LaNi3Ga2 [P6/mmm] | r2SCAN | wavelength (dip in reflectance) 510 nm | reflectance (dip in reflectance) 42 %
ZrAu4Al3 [R-3m] | r2SCAN | wavelength (dip in reflectance) 400 nm | reflectance (dip in reflectance) 54 %
TiCrB [C2/m] | r2SCAN | wavelength (dip in reflectance) 410 nm | reflectance (dip in reflectance) 52 %
Sc3Zr4TaN8 [R-3m] | r2SCAN | wavelength (dip in reflectance) 410 nm | reflectance (dip in reflectance) 8 %
La2MgPt2Zn3 [Cm] | r2SCAN | wavelength (dip in reflectance) 740 nm | reflectance (dip in reflectance) 51 %
GaSn4Te5 [Immm] | r²SCAN+rVV10 | wavelength (dip in reflectance) 490 nm | reflectance (dip in reflectance) 63 %
ScMoB2 [Amm2] | r2SCAN | wavelength (dip in reflectance) 500 nm | reflectance (dip in reflectance) 44 %
MgRuGa [Amm2] | r2SCAN | wavelength (dip in reflectance) 400 nm | reflectance (dip in reflectance) 34 %
Sc3Ru2Ir [P-3m1] | r2SCAN | wavelength (dip in reflectance) 700 nm | reflectance (dip in reflectance) 36 %
Y5SeS5 [C2/m] | r2SCAN | wavelength (dip in reflectance) 510 nm | reflectance (dip in reflectance) 4 %
CoNi [R-3m] | r2SCAN | wavelength (dip in reflectance) 470 nm | reflectance (dip in reflectance) 62 %
ScRuSn [P4/nmm] | r2SCAN | wavelength (dip in reflectance) 570 nm | reflectance (dip in reflectance) 40 %
PrMo2Si2C [P4/mmm] | r2SCAN | wavelength (dip in reflectance) 450 nm | reflectance (dip in reflectance) 45 %
HfIr2Si2 [P4/nmm] | r2SCAN | wavelength (dip in reflectance) 570 nm | reflectance (dip in reflectance) 44 %
V4ZnC2S [P-6m2] | r2SCAN | wavelength (dip in reflectance) 610 nm | reflectance (dip in reflectance) 51 %
Th2Al2Se [R-3m] | r²SCAN+rVV10 | wavelength (dip in reflectance) 500 nm | reflectance (dip in reflectance) 44 %
BaPdSb [I41md] | r²SCAN+rVV10 | wavelength (dip in reflectance) 430 nm | reflectance (dip in reflectance) 25 %
ScPdAu [I4mm] | r2SCAN | wavelength (dip in reflectance) 640 nm | reflectance (dip in reflectance) 26 %
Mg4NiAg2 [R-3m] | r2SCAN | wavelength (dip in reflectance) 560 nm | reflectance (dip in reflectance) 64 %
SrCu3Al5 [Cmcm] | r2SCAN | wavelength (dip in reflectance) 630 nm | reflectance (dip in reflectance) 57 %
MgTiPd6 [P4/mmm] | r2SCAN | wavelength (dip in reflectance) 400 nm | reflectance (dip in reflectance) 61 %
LaAu2Ge2 [I4/mmm] | r2SCAN | wavelength (dip in reflectance) 740 nm | reflectance (dip in reflectance) 50 %
TaVSi [P4/nmm] | r2SCAN | wavelength (dip in reflectance) 740 nm | reflectance (dip in reflectance) 51 %
La2Ni4BiAs3 [P-4m2] | r2SCAN | wavelength (dip in reflectance) 420 nm | reflectance (dip in reflectance) 38 %